DFT results

Q: What does HSE06 give for a nearest-neighbor Au_Si–F_i pair in diamond cubic elemental silicon (No. 227) (charge 0, spin 1, about Cs symmetry, nucleus: Si with 4 Si at 2.35 to 2.37 Å, 3.83 Å from the atom with the most spin, mean of 2 alike) (remark: the ground state is unsure)?
A: The Voronoi spin population of the atom is 0.010 electrons, the s-projected spin magnetization within the atom's PAW sphere is 0.002 electrons, the net p-electron spin within the atom's projector augmented-wave sphere is 0.001 electrons and the d contribution to the site's PAW-sphere spin magnetisation is 0.001 electrons.